Simulation summary

MoMgSrBaO6 (F-43m) by MS0 => volume 12.9 A^3/atom
Y-Co-Cu compound Y2Co2Cu (Immm) by HSE (remark: doubtful: the cell isn't fully relaxed) => electronic density of states near the Fermi level (within about 0.2 eV) 0.499 states/eV per atom, DOS spin polarization near E_F -15.91 %, maximum site-projected spin moment 1.741 Bohr magnetons
hafnium zirconium oxide HfZrO4 (Pc) by GGA-PBEsol => relative permittivity ε_r (electronic contribution, averaged over directions) 5.129, isotropically averaged refractive index n(λ → ∞) 2.265
Gd2BiO2 (I4/mmm), +2% biaxial strain in the (001) plane, other dimensions held by BLYP+U => magnetization M 2.80 μ_B/atom